Simulation summary

monoclinic ZrO2 in P21/c, Hf on Zr's site next to Nb on Zr's site, charge -1, spin 1, about C1 symmetry, nucleus: Zr with 7 O at 2.07 to 2.26 Å, 3.43 Å from the atom with the most spin by DFT-HSE06 (remark: not checked against measurements) → quadrupole interaction constant eQV_zz/h for zirconium-91 -20.6 MHz, EFG asymmetry (V$_{xx}$ − V$_{yy}$)/V$_{zz}$ 0.39